Simulation summary

With DFT-r2SCAN, we obtain for a (Si2Ga)≡N• dangling bond near the Si3N4/polar Al0.25Ga0.75N interfaces (1.1 Å into the amorphous Si3N4 from interface 1, the metal face, (0001), of Al0.25Ga0.75N against Si3N4, total charge 0, reaction: N-H + H′2 → N-H′ + HH′) (remark: one path at one site in one model; an end point may not be fully relaxed; the path dips below its start; not checked against measurements) a reaction energy (final less initial state) of -0.20 eV.
Calculations on regular Si-Si bond near the SiO2/Si(001) interface (0.2 Å into the amorphous SiO2 from interface 2, total charge 0, reaction: Si-Si + HCl → Si-Cl + H-Si) with RPBE (remark: one path at one site in one model; an end point may not be fully relaxed; the path dips below its end; not checked against measurements) yield a reaction energy (final less initial state) of 1.85 eV.